When ordered Ga0.875Al0.125N (#156) (ε_biax = -1% in the (0001) plane) is calculated with MACE-MPA-0 (machine-learned potential), the total energy per atom referenced to zero strain is 2.901 meV per atom and the half-trace of the in-plane stress tensor (compression negative) is -4.081 GPa. We ran PET-OMAD-S (machine-learned potential) on Al2C3Zr5 (#166) (uniaxial strain ε = -1.6% along [0001]) and found that its total energy per atom referenced to zero strain is 2.147 meV per atom and its tension-positive uniaxial stress is -2.876 GPa. When BBaF10P (#189) (ε_biax = +1% in the (0001) plane) is calculated with PET-OMAD-S (machine-learned potential), the total energy per atom referenced to zero strain is 0.283 meV per atom and the half-trace of the in-plane stress tensor (compression negative) is 0.291 GPa. When Sb2S3 (Pnma) (+1.5% uniaxial strain along [010]) is calculated with PBE+D3(BJ), the total energy per atom referenced to zero strain is 1.282 meV per atom and the tension-positive uniaxial stress is 1.161 GPa.